Cu9EuMg2 (P63/mmc) by PBE+U -> formation enthalpy -0.12 eV atom⁻¹
Zn2Hg3BeS6 (Cm) by DFT (PBEsol) -> formation enthalpy -0.49 eV atom⁻¹